Simulation summary

| formula | case | method | remark | ⁶⁷Zn quadrupolar coupling constant C_Q [MHz] | asymmetry parameter η of the electric field gradient tensor |
|---|---|---|---|---|---|
| amorphous InGaZnO4 (cooled at 270 K/ps) | Zn atom (bonded to 4 O; 3.77 Å from the defect) at interstitial H (charge +1; as a hydroxyl; nearest metals Ga at 2.3 Å, Ga at 2.7 Å, Zn at 2.7 Å, In at 2.8 Å and Zn at 3.0 Å) | r2SCAN | such values missed their lab check; a learned potential made the glass | -25.7 | 0.81 |